Within r2SCAN, BaSr2F7 [C2/m, no. 12] is found to have a stiffness coefficient c46 of 2.8 GPa.
Lu2Mo3O12 [P-421m, no. 113] was studied in r2SCAN, where its stiffness coefficient c11 equals 122 GPa, its stiffness coefficient c12 equals 50.4 GPa, its stiffness coefficient c13 equals 42.9 GPa, its stiffness coefficient c33 equals 124 GPa, its stiffness coefficient c44 equals 33.1 GPa and its stiffness coefficient c66 equals 40.1 GPa.